First-principles data

Q: What does hybrid DFT (HSE06) give for Cd2SiTe4 [#121]?
A: The formation energy per atom is -0.37 eV/atom.

Task: estimate the DFT (LDA) result for the Hf-Zn-Sn compound Hf4Zn2Sn5 [#10] (remark: doubtful: it includes the strain energy of another functional's geometry).
Answer: formation energy per atom -0.23 eV/atom

Task: estimate the DFT (PBEsol) result for the Ru-Ir-Co compound Ru2Ir3Co [#38].
Answer: formation energy per atom 0.01 eV/atom

Q: What does hybrid DFT (HSE06) give for silver titanium nitride (Ag2TiN2) [#164]?
A: The formation energy per atom is -0.21 eV/atom.

Q: What does MS0 give for Sc5OsPd4 [P4/mmm]?
A: The formation energy per atom is -0.88 eV/atom.

Q: What does RPA@r2SCAN give for the Ti-Pt-Pb compound TiPtPb [#216]?
A: The formation energy per atom is -0.56 eV/atom.

Task: estimate the SevenNet-l3i5 (machine-learned potential) result for YIn2As3 [I4/mmm].
Answer: formation energy per atom -0.49 eV/atom

Q: What does WC give for the Ba-Mg-Ga compound BaMg5Ga2 [#71]?
A: The formation energy per atom is -0.27 eV/atom.

Q: What does DFT (PBEsol) give for ZrScTi2V2Ru2 [#115]?
A: The formation energy per atom is -0.19 eV/atom.

Task: estimate the WC result for sodium tin chloride (NaSnCl3) [#8] (remark: doubtful: it includes the strain energy of another functional's geometry).
Answer: formation energy per atom -1.35 eV/atom

Task: estimate the optB88-vdW result for ordered InTe0.5Se0.25S0.25 [#160] (remark: doubtful: it includes the strain energy of another functional's geometry).
Answer: formation energy per atom -0.40 eV/atom

Task: estimate the SOGGA11 result for V3SnGe5 [C2] (remark: doubtful: it includes the strain energy of another functional's geometry).
Answer: formation energy per atom -0.20 eV/atom